Simulation summary

With PBEsol, we obtain for ZnSc₂GeN₄ [I-42m, No. 121] (at the lattice parameters of ZnGa₂GeN₄) a mean NN distance of 1.884 Å and a mean bond length between the Sc site and its 4 nearest neighbours of 1.997 Å.
With PBEsol+DMFT, we obtain for the Ag-Co-Al compound Ag₄CoAl₅ [P4/mmm, No. 123] a largest local d moment surviving at long times in the paramagnet of 0.325 μ_B, a largest instantaneous d-electron local moment of 1.318 μ_B and a ratio of the quasiparticle effective mass to the band mass of 1.298.
With LDA, we obtain for the Ni-Au-In-Bi compound NiAu₃InBi [P3m1, No. 156] (remark: doubtful: it includes the strain energy of another functional's geometry) a formation energy of 0.13 eV per atom.
Calculations on HfZrMoTiO₈ [P222, No. 16] (-0.8% uniaxial strain parallel to [010]) with mTASK yield a calculated Eg of 1.04 eV.
Calculations on chromium gallium fluoride (CrGaF₆) [R-3, No. 148] (at the lattice parameters of CrAlF₆) with HSE06 yield a calculated Eg of 5.37 eV.
With r2SCAN+D4, we obtain for C2HgN2O2 [C2/m] a calculated Eg of 2.65 eV.
Calculations on L10 CoPt [P4/mmm, No. 123] (-2.25% equibiaxial strain in (001), other strain components zero) with HSE03 (remark: doubtful) yield a ΔE vs. the undeformed cell of 18.24 meV per atom.
With SevenNet-0 (machine-learned potential), we obtain for the Hf-Zr-Ti-Pd compound HfZrTi₂Pd₂ [P4mm, No. 99] a ΔE relative to the I4/mmm ordered structure (100% unlike pairs) of -0.375 meV per atom.